Calculated properties

## black dioptase (CuO₃Si) (R-3)
r²SCAN results
relative change in cell parameter a (%) for a relative volume change of 1%: 0.29
percent c-axis strain at 1% volumetric strain: 0.42

## stannite-type Cu₂HgSiTe₄
r²SCAN+rVV10 results
relative change in cell parameter a (%) for a relative volume change of 1%: 0.33
percent c-axis strain at 1% volumetric strain: 0.34

## D019 Mn3Ga (P63/mmc)
r²SCAN results
relative change in cell parameter a (%) for a relative volume change of 1%: 0.36
percent c-axis strain at 1% volumetric strain: 0.29

## AgBO₄Zn₂ (I-42m)
r²SCAN results
relative change in cell parameter a (%) for a relative volume change of 1%: 0.14
percent c-axis strain at 1% volumetric strain: 0.72

## kilchoanite (Ca₃O₇Si₂)
r²SCAN results
relative change in cell parameter a (%) for a relative volume change of 1%: 0.41
axial strain ε_b (%) at a volume strain of 1%: 0.27
percent c-axis strain at 1% volumetric strain: 0.32

## Mg2HgZn2Se5 (I-4m2)
r²SCAN+rVV10 results
relative change in cell parameter a (%) for a relative volume change of 1%: 0.35
percent c-axis strain at 1% volumetric strain: 0.30

## GeP₄SiZn₂ (I-4)
r²SCAN results
relative change in cell parameter a (%) for a relative volume change of 1%: 0.34
percent c-axis strain at 1% volumetric strain: 0.32

## NdOsSi₃ (I4mm)
r²SCAN results
relative change in cell parameter a (%) for a relative volume change of 1%: 0.37
percent c-axis strain at 1% volumetric strain: 0.27

## Fe₂Si (P-3m1)
r²SCAN results
relative change in cell parameter a (%) for a relative volume change of 1%: 0.32
percent c-axis strain at 1% volumetric strain: 0.36

## Br₃Zr (P6₃/mcm)
r²SCAN+rVV10 results
relative change in cell parameter a (%) for a relative volume change of 1%: 0.46
percent c-axis strain at 1% volumetric strain: 0.09

## C14 Co₂Nb
r²SCAN results
relative change in cell parameter a (%) for a relative volume change of 1%: 0.31
percent c-axis strain at 1% volumetric strain: 0.39

## Ca₃N₃V (Cmcm)
r²SCAN results
relative change in cell parameter a (%) for a relative volume change of 1%: 0.31
axial strain ε_b (%) at a volume strain of 1%: 0.35
percent c-axis strain at 1% volumetric strain: 0.34

## F₃Ge₃O₄P (P1)
r²SCAN results
relative change in cell parameter a (%) for a relative volume change of 1%: 0.10
axial strain ε_b (%) at a volume strain of 1%: 0.52
percent c-axis strain at 1% volumetric strain: 0.20

## stranskiite (As₂CuO₈Zn₂)
r²SCAN results
relative change in cell parameter a (%) for a relative volume change of 1%: 0.20
axial strain ε_b (%) at a volume strain of 1%: 0.35
percent c-axis strain at 1% volumetric strain: 0.38

## Pd₄S (P-42₁c)
r²SCAN results
relative change in cell parameter a (%) for a relative volume change of 1%: 0.30
percent c-axis strain at 1% volumetric strain: 0.39

## Fe₃Y (P6₃/mmc)
r²SCAN results
relative change in cell parameter a (%) for a relative volume change of 1%: 0.36
percent c-axis strain at 1% volumetric strain: 0.28

## BaCoO₈S₂ (P-1)
r²SCAN+U results
relative change in cell parameter a (%) for a relative volume change of 1%: 0.49
axial strain ε_b (%) at a volume strain of 1%: 0.48
percent c-axis strain at 1% volumetric strain: 0.27

## tetragonal O₅PTa
r²SCAN results
relative change in cell parameter a (%) for a relative volume change of 1%: 0.29
percent c-axis strain at 1% volumetric strain: 0.43

## Gd₂O₁₁Ti₄ (C2/c)
r²SCAN results
relative change in cell parameter a (%) for a relative volume change of 1%: 0.60
axial strain ε_b (%) at a volume strain of 1%: 0.15
percent c-axis strain at 1% volumetric strain: 0.31

## chalcopyrite CuAlSe2 (I-42d)
r²SCAN results
relative change in cell parameter a (%) for a relative volume change of 1%: 0.35
percent c-axis strain at 1% volumetric strain: 0.30

## Li4GeO4 (Cmcm)
r²SCAN results
relative change in cell parameter a (%) for a relative volume change of 1%: 0.32
axial strain ε_b (%) at a volume strain of 1%: 0.39
percent c-axis strain at 1% volumetric strain: 0.29

## Bi₃Sc₄Te (Cmmm)
r²SCAN+rVV10 results
relative change in cell parameter a (%) for a relative volume change of 1%: 0.33
axial strain ε_b (%) at a volume strain of 1%: 0.34
percent c-axis strain at 1% volumetric strain: 0.33

## MoTe₂ (P-6m2)
r²SCAN+rVV10 results
relative change in cell parameter a (%) for a relative volume change of 1%: 0.15
percent c-axis strain at 1% volumetric strain: 0.70

## Ca₂Cu₂Ga (Immm)
r²SCAN results
relative change in cell parameter a (%) for a relative volume change of 1%: 0.22
axial strain ε_b (%) at a volume strain of 1%: 0.32
percent c-axis strain at 1% volumetric strain: 0.46

## BeMgTe₂ (I-42d)
r²SCAN+rVV10 results
relative change in cell parameter a (%) for a relative volume change of 1%: 0.28
percent c-axis strain at 1% volumetric strain: 0.44

## inverse weberite MnFeF₅·2H₂O
r²SCAN+U results
relative change in cell parameter a (%) for a relative volume change of 1%: 0.11
axial strain ε_b (%) at a volume strain of 1%: 0.32
percent c-axis strain at 1% volumetric strain: 0.57

## AgBiTe₂ (R-3m)
r²SCAN+rVV10 results
relative change in cell parameter a (%) for a relative volume change of 1%: 0.31
percent c-axis strain at 1% volumetric strain: 0.38

## orthorhombic LiMgN
r²SCAN results
relative change in cell parameter a (%) for a relative volume change of 1%: 0.34
axial strain ε_b (%) at a volume strain of 1%: 0.31
percent c-axis strain at 1% volumetric strain: 0.35

## 4H-Ge (P6₃/mmc)
r²SCAN results
relative change in cell parameter a (%) for a relative volume change of 1%: 0.34
percent c-axis strain at 1% volumetric strain: 0.33

## MgO₆Ta₂ (Pbcn)
r²SCAN results
relative change in cell parameter a (%) for a relative volume change of 1%: 0.32
axial strain ε_b (%) at a volume strain of 1%: 0.41
percent c-axis strain at 1% volumetric strain: 0.27

## O₉Sr₄V₂ (P-3c1)
r²SCAN results
relative change in cell parameter a (%) for a relative volume change of 1%: 0.24
percent c-axis strain at 1% volumetric strain: 0.53

## InLa₃MnS₇ (P6₃)
r²SCAN results
relative change in cell parameter a (%) for a relative volume change of 1%: 0.24
percent c-axis strain at 1% volumetric strain: 0.52